{"formula": "PtBiSe", "sg": "P2_13", "case": "Sb replacing Bi, 1 of 8 replaced", "xc": "r2SCAN-L", "D(E) averaged from about 0.4 eV below to about 0.4 eV above EF [states/eV per atom]": 0.425}
{"formula": "Mg4PtSi2", "sg": "R-3m", "case": "Zn substituting for Pt, 1 in 4", "xc": "HSE06", "D(E) averaged from about 0.4 eV below to about 0.4 eV above EF [states/eV per atom]": 0.264}
{"formula": "TaCuZn2", "sg": "P4mm", "case": "In replacing Zn (next to 4 Ta and 8 Zn), 1 of 16 replaced", "xc": "HSE12", "D(E) averaged from about 0.4 eV below to about 0.4 eV above EF [states/eV per atom]": 0.278}
{"formula": "YRhAu2", "sg": "I-4m2", "case": "neutral Rh on the Au site (site 2 of 2), supercell of 32 atoms", "xc": "HSE06", "D(E) averaged from about 0.4 eV below to about 0.4 eV above EF [states/eV per atom]": 0.347}
{"formula": "2H-NbSe2", "sg": "P63/mmc", "case": "As substituting for Se, 1 in 16", "xc": "rev-vdW-DF2", "remark": "doubtful: the cells may differ in a second way, such as a distortion that only some of them made, so their differences needn't come from the stated change", "D(E) averaged from about 0.4 eV below to about 0.4 eV above EF [states/eV per atom]": 0.725}
{"formula": "Y2RuNiGa4", "sg": "Amm2", "xc": "r2SCAN", "D(E) averaged from about 0.4 eV below to about 0.4 eV above EF [states/eV per atom]": 0.581}
{"formula": "Mg4La2PtLi", "sg": "Pm", "xc": "BEEF-vdW", "D(E) averaged from about 0.4 eV below to about 0.4 eV above EF [states/eV per atom]": 0.688}
{"formula": "In4Sb3Se", "sg": "I-42m", "case": "neutral In on the Se site, supercell of 32 atoms", "xc": "HSE06", "D(E) averaged from about 0.4 eV below to about 0.4 eV above EF [states/eV per atom]": 0.130}